First-principles data

Calculations on a recoiling N atom in GaN (P63mc) (wurtzite structure, bonded to 4 Ga, 192-atom cell at 0 K, kicked along [-0.37 1 -0.63 0.32], 20° from pointing at a bonded neighbour, on a line that passes 0.7 Å from the Ga atom 1.8 Å ahead, one trajectory after a recoil of 29.7 eV) with PBEsol on r2SCAN geometries (remark: not checked against measurements; may depend on the k-points and the cell's size) yield an excess potential energy ΔE_pot over the pristine lattice at the trajectory's highest-energy snapshot of 21.56 eV.
With r2SCAN molecular dynamics, we obtain for a recoiling Hf atom in hafnium(IV) oxide (monoclinic baddeleyite, a < b < c, β = 99°, 7-fold coordinated by O, 192-atom cell at 0 K, recoil about 3° off [010] and 38° from the nearest bond direction, path passing 1.3 Å from the O atom 1.6 Å ahead, single trajectory at 42.8 eV recoil energy) an excess potential energy over the defect-free crystal at t = 92.12 fs of 26.51 eV, an excess potential energy over the defect-free crystal at t = 137.05 fs of 28.52 eV, an excess potential energy over the defect-free crystal at t = 207.14 fs of 26.75 eV, an excess potential energy over the defect-free crystal at t = 311.03 fs of 23.86 eV and an excess potential energy over the defect-free crystal at t = 465.94 fs of 21.41 eV.